Calculations on the first transition state in the aqueous cleavage of the Si-O bond of Si(OSiH3)3-OH (a cluster model of SiO2) by water (helped by NH4⁺) (3 further explicit waters, etchant at 1 mol/L, associative path; at this point: Si-O forms and 2 H transfers) with ωB97M-V/SMD//B3LYP-D4 yield a WBI(Si–O_leaving) of 0.67, a partial charge on the central Si from IAO population analysis of 1.85 e, an IAO partial charge of the leaving oxygen atom of -0.86 e and a WBI of the forming Si–O bond of 0.48.
With ωB97M-V/SMD//B3LYP-D4, we obtain for the second transition state in the aqueous cleavage of the Si-O bond of Si(OH)2-O in the ring Si(OH)2O(SiH2O)2 (a cluster model of strained SiO2) by H2PO4⁻ (3 further explicit waters, etchant at 1 mol/L, associative path; at this point: Si-O breaks and H transfer) a WBI(Si–O_leaving) of 0.28, a partial charge on the central Si from IAO population analysis of 1.89 e and an IAO partial charge of the leaving oxygen atom of -1.02 e.
With ωB97M-V/SMD//B3LYP-D4, we obtain for the intermediate in the aqueous cleavage of the Si-O bond of Si(OH)3-OPO(OH)2 (a cluster model of phosphosilicate glass) by OH⁻ with N(CH3)4⁺ (3 further explicit waters, etchant at 1 mol/L, its parts already together, associative path; at this point: adduct) a WBI(Si–O_leaving) of 0.46, a partial charge on the central Si from IAO population analysis of 1.87 e and an IAO partial charge of the leaving oxygen atom of -0.98 e.
With ωB97M-V/SMD//B3LYP-D4, we obtain for the second transition state in the aqueous cleavage of the Si-O bond of Si((CH2)3NH2)(OH)2-OSiH3 (a cluster model of a low-k film or a silane's monolayer) by water (helped by H3PO4) (3 further explicit waters, etchant at 1 mol/L, associative path; at this point: Si-O breaks and H transfer) a WBI(Si–O_leaving) of 0.36, a partial charge on the central Si from IAO population analysis of 1.75 e and an IAO partial charge of the leaving oxygen atom of -0.92 e.
Calculations on the third transition state in the aqueous cleavage of the Si-O bond of SiF3-OSi(OH)3 (a cluster model of SiO2) by H3PO4 (1 further explicit water, etchant at 1 mol/L, associative path; at this point: H transfer) with ωB97M-V/SMD//B3LYP-D4 yield a WBI(Si–O_leaving) of 0.44, a partial charge on the central Si from IAO population analysis of 1.97 e and an IAO partial charge of the leaving oxygen atom of -0.91 e.
Calculations on the first transition state in the aqueous cleavage of the Si-O bond of Si(OSiH3)F2-OSiH3 (a cluster model of SiO2) by water (2 further explicit waters, in pure water, associative path; at this point: Si-O forms) with ωB97M-V/SMD//B3LYP-D4 yield a WBI(Si–O_leaving) of 0.73, a partial charge on the central Si from IAO population analysis of 2.01 e, an IAO partial charge of the leaving oxygen atom of -1.01 e and a WBI of the forming Si–O bond of 0.21.
Calculations on the first transition state in the aqueous cleavage of the Si-O bond of Si(OH)3-OHf(OH)3 (a cluster model of a silicate of Hf) by H3PO4 (3 further explicit waters, etchant at 1 mol/L, associative path; at this point: Si-O forms and H transfer) with ωB97M-V/SMD//B3LYP-D4 yield a WBI(Si–O_leaving) of 0.75.
Calculations on the first intermediate in the cleavage of the Si–O bond of the SiO2 cluster model SiF3-OSi(OH)3 by HF2⁻ in water (4 further explicit waters, etchant at 1 mol/L, associative path; at this point: adduct) with ωB97M-V/SMD//B3LYP-D4 yield a WBI(Si–O_leaving) of 0.69, a partial charge on the central Si from IAO population analysis of 2.05 e and an IAO partial charge of the leaving oxygen atom of -1.03 e.
Calculations on the intermediate in the aqueous cleavage of the Si-O bond of Si(OH)-O at a corner of the cage Si4O6, whose other corners bear H (a cluster model of SiO2) by H3PO4 (3 further explicit waters, etchant at 1 mol/L, associative path; at this point: adduct) with ωB97M-V/SMD//B3LYP-D4 yield a WBI(Si–O_leaving) of 0.62, a partial charge on the central Si from IAO population analysis of 1.86 e and an IAO partial charge of the leaving oxygen atom of -1.02 e.
Calculations on the third transition state in the aqueous cleavage of the Si-O bond of Si(OH)3-OSi(CH3)3 (a cluster model of a silylated oxide or low-k film) by H3PO4 (3 further explicit waters, etchant at 1 mol/L, associative path; at this point: H transfer) with ωB97M-V/SMD//B3LYP-D4 yield a WBI(Si–O_leaving) of 0.48, a partial charge on the central Si from IAO population analysis of 1.89 e and an IAO partial charge of the leaving oxygen atom of -0.86 e.
Calculations on the first transition state in the aqueous cleavage of the Si-O bond of Si(OH)3-OB(OH)3⁻ (a cluster model of borosilicate glass) by H3PO4 with H3O⁺ (3 further explicit waters, etchant at 1 mol/L, its parts already together, associative path; at this point: Si-O forms) with ωB97M-V/SMD//B3LYP-D4 yield a WBI(Si–O_leaving) of 0.68, a partial charge on the central Si from IAO population analysis of 1.89 e, an IAO partial charge of the leaving oxygen atom of -0.87 e and a WBI of the forming Si–O bond of 0.28.
With ωB97M-V/SMD//B3LYP-D4, we obtain for the SiO2 cluster model Si(OSiH3)2(OH)-OH at the first transition state of its H3PO4-facilitated Si–O hydrolysis in water (3 further explicit waters, etchant at 1 mol/L, associative path; at this point: Si-O forms) a WBI(Si–O_leaving) of 0.73, a partial charge on the central Si from IAO population analysis of 1.89 e, an IAO partial charge of the leaving oxygen atom of -0.88 e and a WBI of the forming Si–O bond of 0.23.